Simulation summary

1. atomic oxygen on a Zr monolayer on Ti/Zr(0001): r2SCAN (VASP, free layers: 2, k points: 12, layers: 4) energy of adsorption of oxygen at 1/4 ML surface coverage -6.21 eV, differential O adsorption energy from 1/4 to 1/2 ML -6.07 eV, O adsorption energy (θ = 1/2 → 1 ML) -5.30 eV, Δφ(θ = 1/4 ML) -0.26 eV, perpendicular O vibrational frequency at 1/4 ML 437 1/cm
2. Cu Σ27(115) GB with interstitial S at site 1 (3× supercell): r2SCAN (our DFT code, relaxing) segregation energy normalised per defect -0.795 eV, interfacial energy of the grain boundary 0.544 J/m², excess volume 0.567 Å, specific resistance AR 0.4133 fΩ m²